Calculated properties

Ag4Te3S8 (R-3m, No. 166) by DFT-r2SCAN -> ρ_calc 5.09 g/cm^3
Ga8Ge (Fmmm) by DFT-r2SCAN (remark: elastically unstable) -> ρ_calc 6.41 g/cm^3
CeAgCd2 (Fm-3m, No. 225) by DFT-r2SCAN -> ρ_calc 8.40 g/cm^3
Ti3Co2Ni (P4/mmm, No. 123) by DFT-r2SCAN -> ρ_calc 6.64 g/cm^3
AgF (Pm-3m) by DFT-r2SCAN (remark: elastically unstable) -> ρ_calc 7.99 g/cm^3; vs experiment: AgF (rock salt (B1), Fm-3m): density 7.076 g/cm³
Li2P2S6 (C2/m, No. 12) by DFT-r2SCAN -> ρ_calc 2.10 g/cm^3
Sc6RuP2 (P-62m) by DFT-r2SCAN -> ρ_calc 4.14 g/cm^3
Ru2TaGe (I4/mmm, No. 139) by DFT-r2SCAN -> ρ_calc 12.8 g/cm^3
Ca6La2Mn7CrO24 (P-1, No. 2) by r²SCAN+U -> ρ_calc 5.16 g/cm^3
Ti5VN3 (Cmmm, No. 65) by DFT-r2SCAN -> ρ_calc 5.12 g/cm^3
Re3B (Cmcm, No. 63) by DFT-r2SCAN (remark: elastically unstable) -> ρ_calc 19.2 g/cm^3; vs experiment: density 19.36 g/cm³ (orthorhombic, theoretical density from lattice)
Fe5Se4 (I4/m) by DFT-r2SCAN -> ρ_calc 6.44 g/cm^3
AgGaTeS (I2_12_12_1, No. 24) by r²SCAN+rVV10 -> ρ_calc 5.55 g/cm^3
MgSnGeO5 (C2/c) by DFT-r2SCAN -> ρ_calc 5.16 g/cm^3
La2Y6Sc (P-6m2, No. 187) by DFT-r2SCAN -> ρ_calc 4.67 g/cm^3
NdNi2Sn2 (P4/nmm) by DFT-r2SCAN -> ρ_calc 8.40 g/cm^3